{"formula": "Y5Si3", "sg": "P63/mcm", "case": "Ga substituting for Si, 1 in 12", "xc": "r2SCAN+SOC", "electronic density of states near the Fermi level (within about 0.4 eV) [states/eV per atom]": 0.565}
{"formula": "rock-salt YSe", "sg": "No. 225", "case": "Te replacing Se, substituted fraction x = 1/27", "xc": "vdW-DF3-opt2", "electronic density of states near the Fermi level (within about 0.4 eV) [states/eV per atom]": 0.484}
{"formula": "Pd2BiO4", "sg": "No. 2", "case": "Pt replacing Pd (site 3 of 4), substituted fraction x = 1/8", "xc": "r²SCAN", "electronic density of states near the Fermi level (within about 0.4 eV) [states/eV per atom]": 0.236}
{"formula": "Sn2Ge3C", "sg": "No. 8", "xc": "SOGGA", "electronic density of states near the Fermi level (within about 0.4 eV) [states/eV per atom]": 0.163}
{"formula": "Mn2Au3Al", "sg": "No. 99", "xc": "r2SCAN+rVV10", "electronic density of states near the Fermi level (within about 0.4 eV) [states/eV per atom]": 0.294, "spin polarization around the Fermi energy [%]": -6.50, "largest on-site spin moment [μB]": 4.287}
{"formula": "ZrMoGe", "sg": "No. 62", "xc": "DFT-LDA", "electronic density of states near the Fermi level (within about 0.4 eV) [states/eV per atom]": 0.489}
{"formula": "Pt8In2P", "sg": "No. 123", "case": "neutral In on the Pt site (site 3 of 3), 33-atom supercell", "xc": "HSE", "electronic density of states near the Fermi level (within about 0.4 eV) [states/eV per atom]": 0.195}
{"formula": "Ba3Fe2InO9", "sg": "No. 164", "case": "Zn replacing Fe, substituted fraction x = 1/4", "xc": "GGA-PBEsol", "electronic density of states near the Fermi level (within about 0.4 eV) [states/eV per atom]": 0.385, "spin polarization around the Fermi energy [%]": -19.45, "M_tot per cell [μB]": 10.2, "largest on-site spin moment [μB]": 2.288}
{"formula": "HfTa4N4", "sg": "No. 87", "xc": "vdW-DF-cx", "electronic density of states near the Fermi level (within about 0.4 eV) [states/eV per atom]": 0.388}
{"formula": "CoPdCuSn", "sg": "No. 156", "xc": "SG4", "electronic density of states near the Fermi level (within about 0.4 eV) [states/eV per atom]": 1.095}
{"formula": "hcp Fe", "case": "substitutional Ti, substituted fraction x = 1/36", "xc": "r²SCAN", "remark": "doubtful", "electronic density of states near the Fermi level (within about 0.4 eV) [states/eV per atom]": 1.019, "spin polarization around the Fermi energy [%]": -69.73, "largest on-site spin moment [μB]": 2.644}
{"formula": "Ag3Zn4Al4", "sg": "No. 2", "xc": "BEEF-vdW", "electronic density of states near the Fermi level (within about 0.4 eV) [states/eV per atom]": 0.305}
{"formula": "RhPdZnAl", "sg": "No. 99", "xc": "HSE", "electronic density of states near the Fermi level (within about 0.4 eV) [states/eV per atom]": 0.229}
{"formula": "Cr3N", "sg": "No. 149", "case": "neutral Cr on the N site, 24-atom supercell", "xc": "r2SCAN+rVV10", "electronic density of states near the Fermi level (within about 0.4 eV) [states/eV per atom]": 0.893}
{"formula": "Sc4As2SeS", "sg": "P2/m", "case": "Cl substituting for S, 1 in 4", "xc": "r²SCAN", "electronic density of states near the Fermi level (within about 0.4 eV) [states/eV per atom]": 0.429}
{"formula": "MgScMoO4", "sg": "No. 74", "case": "Ta replacing Mo, doped with 25% tantalum", "xc": "GGA-PBEsol", "electronic density of states near the Fermi level (within about 0.4 eV) [states/eV per atom]": 0.358}
{"formula": "NiAg7", "sg": "No. 225", "case": "Mg replacing Ag (next to 12 Ag), substituted fraction x = 1/28", "xc": "GGA-PBEsol", "electronic density of states near the Fermi level (within about 0.4 eV) [states/eV per atom]": 0.368}
{"formula": "IrBi2O6", "sg": "Pc", "xc": "GGA-PBEsol", "electronic density of states near the Fermi level (within about 0.4 eV) [states/eV per atom]": 0.509}
{"formula": "Ag6InSn", "sg": "No. 187", "case": "neutral Sn on the Ag site (site 1 of 2), 24-atom supercell", "xc": "r²SCAN", "remark": "doubtful", "electronic density of states near the Fermi level (within about 0.4 eV) [states/eV per atom]": 0.286}
{"formula": "V2Te3", "case": "Bi replacing Te (site 1 of 3) in a sheet, doped with 5.56% bismuth", "xc": "BEEF-vdW", "electronic density of states near the Fermi level (within about 0.4 eV) [states/eV per atom]": 0.627}
{"formula": "La6IrCoPt2", "sg": "No. 146", "case": "Ca replacing La (site 2 of 2), substituted fraction x = 1/24", "xc": "SG4", "electronic density of states near the Fermi level (within about 0.4 eV) [states/eV per atom]": 0.745}
{"formula": "Sr8Pd5Au", "sg": "No. 82", "case": "Ag replacing Pd (site 1 of 2), doped with 5% silver", "xc": "r2SCAN+SOC", "electronic density of states near the Fermi level (within about 0.4 eV) [states/eV per atom]": 0.452}
{"formula": "LaPd5Ag2", "sg": "No. 12", "case": "Pt replacing Pd (next to 4 Ag, 2 La and 6 Pd), substituted fraction x = 1/20", "xc": "r²SCAN", "remark": "doubtful: the average over energy may be far from the value at the Fermi level itself, and can even change the other way", "electronic density of states near the Fermi level (within about 0.4 eV) [states/eV per atom]": 0.287}
{"formula": "BaZn3P3", "sg": "No. 223", "case": "Cd replacing Zn, substituted fraction x = 1/12", "xc": "DFT-LDA", "electronic density of states near the Fermi level (within about 0.4 eV) [states/eV per atom]": 0.189}
{"formula": "MnFeAl2", "sg": "I-4m2", "xc": "r²SCAN", "electronic density of states near the Fermi level (within about 0.4 eV) [states/eV per atom]": 0.493, "spin polarization around the Fermi energy [%]": -56.66, "largest on-site spin moment [μB]": 3.179}
{"formula": "Nb4Mo3Rh", "sg": "No. 47", "case": "Sc replacing Nb (next to 4 Mo and 4 Rh), substituted fraction x = 1/16", "xc": "rev-vdW-DF2", "electronic density of states near the Fermi level (within about 0.4 eV) [states/eV per atom]": 0.678}
{"formula": "Sc3NiAu2", "sg": "No. 123", "case": "Cu replacing Ni, substituted fraction x = 1/4", "xc": "HSE", "electronic density of states near the Fermi level (within about 0.4 eV) [states/eV per atom]": 0.525}
{"formula": "HfTiV2Se8", "case": "isolated sheet", "xc": "GGA-PBEsol", "electronic density of states near the Fermi level (within about 0.4 eV) [states/eV per atom]": 0.530, "spin polarization around the Fermi energy [%]": 35.01, "largest on-site spin moment [μB]": 0.847}
{"formula": "La2Rh4Ga3Al", "sg": "No. 115", "case": "neutral Al on the Rh site (site 1 of 3), 30-atom supercell", "xc": "r2SCAN+D3(BJ)-ATM", "electronic density of states near the Fermi level (within about 0.4 eV) [states/eV per atom]": 0.585}
{"formula": "UPtAl", "sg": "No. 189", "case": "neutral Pt-site vacancy (next to 6 Al and 3 U), 27-atom supercell", "xc": "HISS", "electronic density of states near the Fermi level (within about 0.4 eV) [states/eV per atom]": 0.437, "spin polarization around the Fermi energy [%]": 10.95, "M_tot per cell [μB]": 20.27, "largest on-site spin moment [μB]": 2.009}
{"formula": "WIr2Co", "sg": "No. 38", "case": "neutral W on the Ir site (site 3 of 3), 32-atom supercell", "xc": "r²SCAN", "electronic density of states near the Fermi level (within about 0.4 eV) [states/eV per atom]": 0.530, "spin polarization around the Fermi energy [%]": 4.12, "largest on-site spin moment [μB]": 1.528}
{"formula": "MoSn5", "sg": "No. 140", "case": "neutral Mo-site vacancy, 24-atom supercell", "xc": "r²SCAN", "electronic density of states near the Fermi level (within about 0.4 eV) [states/eV per atom]": 0.445}